Calculations on the reaction MoO2Cl2 → MoO2Cl* + Cl* at a full inhibitor layer of (dimethylamino)trimethylsilane (bound by SiMe3(NMe2) + H* → SiC3H9* + C2H7N; 3.1 per nm²) on ($\bar{1}$11) facet of monoclinic HfO$_{2}$ bearing 2.3 terminal and 2.3 bridging hydroxyl (OH) groups per square nanometer (1.31 nm² supercell, gas pressure 10 Pa) with transition-state theory on ωB97M-V//r2SCAN+rVV10 (remark: not checked against measurements; from a constrained structure, not a true saddle; in the adsorbed product the ligand only bridges to the surface; the top may be a constrained point on the way into the layer; the top of the way in, as none of the reaction's own was located; with estimated vibrations) yield a common logarithm of the rate coefficient for the reverse process (per second) at 400 °C of 3.2.

With optB88-vdW//r2SCAN+rVV10, we obtain for the reaction [C8H18O3P]* + Ru(tmm)(CO)3 → [C8H18O3P]Ru(tmm)(CO)2* + CO (Ru(tmm)(CO)3 = tricarbonyl(trimethylenemethane)ruthenium) at a full inhibitor layer of octylphosphonic acid (bound by OctPO3H2 + OH* → PC8H18O3* + H2O; 4.1 per nm²), less one molecule per cell, on amorphous SiO$_{2}$ with 4.1 OH per 100 Å² of surface (A = 1.45 nm² per cell) (remark: not checked against measurements; an unconfirmed saddle; one patch of a glass that a learned potential made; the reference layer relaxed to a lower form; the slab has a lower form) a TS energy relative to separated reactants of 1.42 eV and an E$_{a}$ from the adsorbed state of 2.18 eV.

With transition-state theory on rev-vdW-DF2//r2SCAN+rVV10, we obtain for tris(acetylacetonato)iridium adsorbed on bare ruthenium(0001) (1.57 nm² supercell, gas pressure 10 Pa) (remark: this method missed its lab check on desorption; crowded by its periodic images; the adsorbed molecule has a nearly broken bond) a lg θ$_{eq}$ for molecular adsorption at 250 °C, with no reactions considered of 0.0.

With r2SCAN+rVV10, we obtain for an inhibitor layer of CF3C2H4SH (bound by CF3C2H4SH → C3H4SF3* + ½ H2) on bare copper(111) (A = 1.48 nm² per cell) (remark: this method missed its lab check on layers' densities and losses) a stepwise reaction energy per added molecule for a coverage increase from 0 to 0.7 molecules/nm² of -1.41 eV.

With transition-state theory on HSE06-D3(BJ)//r2SCAN+rVV10, we obtain for the reaction N-H* + Ru(C6H6)(chd) → N-Ru(chd)(C6H6·H)* (Ru(C6H6)(chd) = (benzene)(1,3-cyclohexadiene)ruthenium) on β-Si$_{3}$N$_{4}$(0001) with mixed OH/NH termination (6.0 and 6.0 groups per nm², respectively) (1.50 nm² supercell, gas pressure 10 Pa) (remark: r2SCAN+rVV10 missed its lab check on sticking probabilities; a lower path may exist; a structure isn't fully relaxed; other bonds change too; the saddle may be that of another motion; the slab has a lower form; with estimated vibrations) a common logarithm of the forward reaction rate coefficient (per second, from the adsorbed state) at 250 °C of -17.6.

With transition-state theory on optB88-vdW//r2SCAN+rVV10, we obtain for the reaction Si2Cl6 → Si2Cl5* + Cl* at a full inhibitor layer of (dimethylamino)trimethylsilane (bound by SiMe3(NMe2) → SiC5H14N* + ½ H2; 2.0 per nm²) on bare tungsten(110) (1.48 nm² supercell, gas pressure 10 Pa) (remark: not checked against measurements; from a constrained structure, not a true saddle; other bonds change too; the inhibitors move aside, over an unknown barrier; the rate leaves out the wait in a deeper state, so may be far too fast; the top is only an upper limit; the top may be a constrained point on the way into the layer; the top may be too high; with estimated vibrations) a log10(r$_{net}$ / s⁻¹) per site at 550 °C, competing reactions neglected of -5.5.

With r2SCAN+rVV10, we obtain for the reaction MoH(C5H5)2* + H2 → MoH2(C5H5)2* + H* (with that H on an atom that held the fragment, and then MoC10H12 leaves to the gas) on amorphous Ta2O5 with 4.7 OH per nm², carrying the product of O-H* + MoCp2H2 → O-MoH(C5H5)2* + H2 (1.27 nm² cell) (remark: not checked against measurements; one patch of a glass that a learned potential made; the precursor's own reaction is doubtful; the slab has a lower form) a final-state energy with products adsorbed, relative to reactants at infinite separation of -0.22 eV, an energy of the separated products relative to the separated reactants of 1.13 eV and an E$_{des}$ of the gaseous product of 1.35 eV.

Calculations on the reaction [C6H6N]* + ZrCl4 → Cl* + [C6H6N]ZrCl3 at a full inhibitor layer of aniline (bound by aniline → C6H6N* + ½ H2; 4.5 per nm²) on pristine (100) surface of TiN (1.78 nm² supercell, gas pressure 10 Pa) with transition-state theory on r2SCAN+rVV10 (remark: not checked against measurements; from a constrained structure, not a true saddle; in the adsorbed product the ligand only bridges to the surface; the constraint may raise the top; with estimated vibrations) yield a common logarithm of the rate coefficient for the reverse process (per second) at 250 °C of 7.3.

With optB88-vdW//r2SCAN+rVV10, we obtain for the reaction O-H* + MoO2Cl2 → O-MoO2Cl* + HCl at a full inhibitor layer of 3-hexyne (bound by hexyne + H* → C6H11*; 2.8 per nm²), less one molecule per cell, on native oxide of Co metal (wurtzite CoO(0001) model, 5.7 bridging OH groups per nm²) (A = 1.40 nm² per cell) (remark: not checked against measurements; other bonds change too; this method nearly closes the oxide's gap) a final-state energy with products adsorbed, relative to reactants at infinite separation of -1.86 eV and an energy of the separated products relative to the separated reactants of -1.81 eV.

Calculations on the reaction Ru(cymene)* + H2 → Ru(H2)* + cymene on amorphous MoO3 with 4.1 OH per nm² (a model of molybdenum's native oxide), carrying the product of Ru(cymene)(chd) → Ru(cymene)* + chd (1.46 nm² cell, gas at 10 Pa) with transition-state theory on rev-vdW-DF2//r2SCAN+rVV10 (remark: not checked against measurements; a lower path may exist; a structure isn't fully relaxed; from a constrained structure, not a true saddle; includes a rearrangement of the surface; its electronic state is in doubt; one patch of a glass that a learned potential made; the precursor's own reaction is doubtful; with estimated vibrations) yield a log10(r$_{net}$ / s⁻¹) per site at 150 °C, competing reactions neglected of -9.7, a log10(r$_{net}$ / s⁻¹) per site at 250 °C, competing reactions neglected of -7.1, a log10(r$_{net}$ / s⁻¹) per site at 350 °C, competing reactions neglected of -5.3 and a log10(r$_{net}$ / s⁻¹) per site at 450 °C, competing reactions neglected of -4.0.

With transition-state theory on rev-vdW-DF2//r2SCAN+rVV10, we obtain for HfCl4 adsorbed on a full inhibitor layer of butanethiol (bound by BuSH + OH* → C4H9S* + H2O; 5.8 per nm²), less one molecule per cell, on hydroxylated hexagonal La2O3(0001), with 10.0 OH per nm² (1.20 nm² cell) (remark: not checked against measurements; the slab has a lower form; the surface has many forms, and lower ones may exist; with estimated vibrations) a k$_{B}$ T² d ln k$_{des}$/dT for molecular desorption at 250 °C of 0.38 eV, a log10 k$_{des}$ (k$_{des}$ in s⁻¹) for desorption of the intact molecule at 150 °C of 11.9 and a log10 k$_{des}$ (k$_{des}$ in s⁻¹) for desorption of the intact molecule at 250 °C of 12.8.

Calculations on the reaction Ru(tmm)(CO)3 → Ru(tmm)(CO)2* + CO (Ru(tmm)(CO)3 = tricarbonyl(trimethylenemethane)ruthenium) on 2×1 reconstruction of Si(100) with one NH$_{2}$ and one H coadsorbed on each dimer and NH$_{2}$ at the same end of every dimer in a row (A = 1.18 nm² per cell) with HSE06-D3(BJ)//r2SCAN+rVV10 (remark: r2SCAN+rVV10 missed its lab check on barriers) yield an E$_{a}$ from the adsorbed state of 1.78 eV and a TS energy relative to separated reactants of 1.20 eV.

Calculations on the reaction Ru(EtCp)(dmpd) → C14H19Ru* + H* (by C-H scission, on the surface's metal atoms; Ru(EtCp)(dmpd) = (2,4-dimethylpentadienyl)(ethylcyclopentadienyl)ruthenium) on bare cubic TaN(100), distorted (1.54 nm² cell) with RPBE//r2SCAN+rVV10 (remark: r2SCAN+rVV10 missed its lab check on barriers; a higher saddle may lie on the way; a structure isn't fully relaxed; its electronic state is in doubt; other bonds change too; the ideal slab's distortion is peculiar to this cell) yield a TS energy relative to separated reactants of 1.38 eV.

With RPBE//r2SCAN+rVV10, we obtain for an inhibitor layer of butanethiol (bound by BuSH → C4H9S* + ½ H2) on pristine (110) surface of NiAl (A = 0.92 nm² per cell) (remark: r2SCAN+rVV10 missed its lab check on layers' densities and losses) a stepwise reaction energy per added molecule for a coverage increase from 0 to 1.1 molecules/nm² of -0.28 eV.

With transition-state theory on r2SCAN+rVV10, we obtain for the reaction MoO2Cl2 → MoO2Cl* + Cl* at a full inhibitor layer of ethanol (bound by EtOH → C2H5O* + H*; 5.1 per nm²) on bare C54-TiSi2(001) (1.57 nm² cell, gas at 10 Pa) (remark: not checked against measurements; from a constrained structure, not a true saddle; the slab has a lower form; the top may be a constrained point on the way into the layer; with estimated vibrations) an Arrhenius activation energy of the reaction from the adsorbed state at 400 °C of 0.36 eV, a common logarithm of the rate coefficient for the reverse process (per second) at 400 °C of 2.4 and a log10 of the site-normalized forward reaction rate in s⁻¹ at 400 °C, treating the reaction as irreversible of 0.3.

Calculations on the reaction [C6H5N]H* + ZnEt2 → [C6H5N]ZnEt* + C2H6 (ZnEt2 = diethylzinc) at a full inhibitor layer of aniline (bound by aniline + OH* → C6H6N* + H2O; 4.5 per nm²), less one molecule per cell, on amorphous Al$_{2}$O$_{3}$ with 7.2 OH per 100 Å² of surface (A = 1.11 nm² per cell) with HSE06-D3(BJ)//r2SCAN+rVV10 (remark: not checked against measurements; an unconfirmed saddle; crowded by its periodic images; one patch of a glass that a learned potential made; the slab has a lower form) yield an E$_{a}$ from the adsorbed state of 1.50 eV.

Calculations on the reaction [C4H9S]* + Si(NCO)4 → NCO* + [C4H9S]Si(NCO)3 at a full inhibitor layer of butanethiol (bound by BuSH → C4H9S* + ½ H2; 5.9 per nm²) on bare molybdenum(110) (1.54 nm² supercell, gas pressure 10 Pa) with transition-state theory on rev-vdW-DF2//r2SCAN+rVV10 (remark: not checked against measurements; from a constrained structure, not a true saddle; its electronic state is in doubt; the top may be a constrained point on the way into the layer; with estimated vibrations) yield a log10(r$_{net}$ / s⁻¹) per site at 150 °C, competing reactions neglected of -32.4, a log10(r$_{net}$ / s⁻¹) per site at 250 °C, competing reactions neglected of -27.4 and a log10(r$_{net}$ / s⁻¹) per site at 350 °C, competing reactions neglected of -24.0.